First-principles data

Q: What does GGA-PBEsol give for a neutral Ni-site vacancy (site 1 of 5) in CuNi14Cr (#123) (32-atom cell)?
A: The density of states within about 0.4 eV of the Fermi energy is 1.554 states/eV per atom, the spin polarization near EF is -32.75 %, the net magnetic moment of the simulation cell (spin only) is 13.39 μ_B and the largest atomic spin magnetic moment is 0.863 μ_B.

Task: estimate the PBEsol+D3 result for ordered InP0.4As0.4Sb0.2(010) (#8) (8.6 Å film).
Answer: VBM depth below vacuum 4.89 eV